Computed values

r2SCAN predicts that lanthanum magnesium tin hydride (LaMgSnH) [P4/nmm] has an E_form of -0.73 eV per atom. HSE06 gives FePSe [P2_12_12] a theoretical band gap Eg of 1.58 eV.